DFT results

reaction of F⁻ with the GeH(GeH₃)₂–H cluster model of Ge that breaks the Ge–H bond in water, microsolvated by 3 additional H2O, c(etchant) = 1 mol/L, direct path without an adduct / ωB97M-V/SMD//B3LYP-D4 (remark: this method missed its lab check; the change with temperature is unreliable; ωB97M-V's barriers for Ge and SiGe are far above those from measured etch rates) / Gibbs energy barrier at 80 °C (largest rise from the reactants or any minimum reached first) 186.0 kJ/mol / log10 of the Eyring rate per bond in s⁻¹ (80 °C, 1 mol/L of etchant) -14.7
amorphous InGaZnO₄, H atom (neighbours Ga at 1.59 Å (which has 3 O), Zn at 2.18 Å (4 O); nearest O at 2.60 and 2.64 Å) at an O vacancy holding two H (charge 0; as two H on metals; the missing O was bonded to 1 In, 1 Ga and 1 Zn; nearest metals Ga at 1.9 Å, Zn at 2.3 Å, In at 2.5 Å, Ga at 2.8 Å and Ga at 3.1 Å) / HSE06 on r2SCAN geometries (remark: such values missed their lab check, which had only other elements; a learned potential made the glass; includes a lasting rearrangement of the glass) / quadrupole coupling C_Q of ²H 0.069 MHz / field-gradient asymmetry η 0.17
Mo-substituted Ir(111) with 25% Mo in the first atomic layer / RPBE (remark: the added element's arrangement is assumed) / work function 5.20 eV
gas-phase reaction SiH3(CH2tBu) → SiH2 + neopentane / PBE0-D3(BJ) / reaction enthalpy at 298 K 229.0 kJ/mol / reaction entropy at 298 K and 1 bar 137 J/(mol K)
Si, As-Zn pair (As_Si–Zn_Si), charge 0, spin 1/2, about Cs symmetry, nucleus: Si with 3 Si at 2.33 to 2.36 Å and 1 Zn at 2.41 Å, with the most spin, mean of 2 alike / HSE06 hybrid DFT / net spin on the atom (in its Voronoi cell) 0.174 electrons / net s spin on the atom (in its PAW sphere) 0.009 electrons / net p spin on the atom (in its PAW sphere) 0.073 electrons / net d spin on the atom (in its PAW sphere) 0.002 electrons
the gas-phase insertion SiH2Cl2 + SiH2 → SiH2ClSiH2Cl / transition-state theory with Eckart tunneling on PBE0-D3(BJ)//ωB97X-D3(BJ) (remark: the same calculation in ωB97M-V missed its lab check on rates; overstated, as the saddle lies below the reactants; may be far slower at low pressure) / log10 of the rate constant in cm³ molecule⁻¹ s⁻¹ (100 °C, high-pressure limit) -9.3 / log10 of the rate constant in cm³ molecule⁻¹ s⁻¹ (200 °C, high-pressure limit) -9.3 / log10 of the rate constant in cm³ molecule⁻¹ s⁻¹ (300 °C, high-pressure limit) -9.5 / log10 of the rate constant in cm³ molecule⁻¹ s⁻¹ (400 °C, high-pressure limit) -9.8
La₂O₃ (P3̄m1, No. 164), A-type structure, in shear on (0001) along [-12-10], other stresses relaxed / r2SCAN meta-GGA (remark: the indices depend on the axes' setting, which may be turned 180° about c from the usual one) / distance between the La-O neighbours that the load stretches most (at 17.5% shear strain) 3.330 Å / distance between the La-O neighbours that the load stretches most (at 21% shear strain) 3.483 Å
bismuth substituted on the hafnium site at the 180° domain wall on (010) in ferroelectric Pca2_1 Hf₀.₅Zr₀.₅O₂, Pbca-like DW, reversed tetragonal mode, in-register polar layers, c-layered cations, q = -1, defect at nonpolar parent position (0, 0, 0), A_DW = 53 Å² per defect / LDA on r2SCAN+rVV10 geometries (remark: not checked against measurements; uncorrected for its images' field, which can attract the wall) / binding energy to the wall (positive if they attract) 0.062 eV / size of its energy difference between the two domains 0.001 eV
gas-phase ligand exchange SiH2Cl2 + Al(N(CH3)2)3 → SiHCl2N(CH3)2 + AlH(N(CH3)2)2 / transition-state theory with Eckart tunneling on PW6B95-D3(BJ)//ωB97X-D3(BJ) (remark: not checked against measurements; a lower saddle may exist; overstated, as the saddle lies below the reactants) / log10 of the rate constant in cm³ molecule⁻¹ s⁻¹ (100 °C, high-pressure limit) -14.9 / log10 of the rate constant in cm³ molecule⁻¹ s⁻¹ (200 °C, high-pressure limit) -15.1 / log10 of the rate constant in cm³ molecule⁻¹ s⁻¹ (300 °C, high-pressure limit) -15.3 / log10 of the rate constant in cm³ molecule⁻¹ s⁻¹ (400 °C, high-pressure limit) -15.3
W(110)/wz-Al₀.₇₅Sc₀.₂₅N(0001)/W(110) heterostructure under short-circuit conditions, 8-cation-layer monodomain film, minority cations ordered in zigzag chains, sharp interfaces, bcc W electrodes strained to the film lattice / PBEsol on r2SCAN+rVV10 geometries (remark: the same calculation in HSE06 missed its lab check; the electrode is strained by up to 6.7%) / electron barrier (interface that the polarization points away from) 1.13 eV / electron barrier (interface that the polarization points toward) 1.97 eV / hole barrier (interface that the polarization points away from) 2.54 eV / hole barrier (interface that the polarization points toward) 1.71 eV
zinc-blende InP (F-43m), Cu on In's site, in its lowest form at each charge / r2SCAN meta-GGA / relaxation volume (charge -2, Fermi level at the valence band top) -17.8 Å³ / relaxation volume (charge -2, Fermi level at the conduction band bottom) -45.2 Å³ / slope of the formation energy with tensile biaxial strain in the (001) plane (charge -2, Fermi level at the valence band top) 69 meV/% / slope of the formation energy with tensile strain under uniaxial stress along [110] (charge -2, Fermi level at the valence band top) 34 meV/%
vapor-phase ligand metathesis of MoO₂I₂ with Al(CH₃)₂Cl giving MoO₂ClI and Al(CH₃)₂I / collision-limit rate theory on ωB97M-V//ωB97X-D3(BJ) (remark: not checked against measurements; no saddle was found, and the real rate may be far lower) / log10 of an upper bound on the rate constant in cm³ molecule⁻¹ s⁻¹ (100 °C, high-pressure limit) -11.1 / log10 of an upper bound on the rate constant in cm³ molecule⁻¹ s⁻¹ (200 °C, high-pressure limit) -10.7 / log10 of an upper bound on the rate constant in cm³ molecule⁻¹ s⁻¹ (300 °C, high-pressure limit) -10.4 / log10 of an upper bound on the rate constant in cm³ molecule⁻¹ s⁻¹ (400 °C, high-pressure limit) -10.2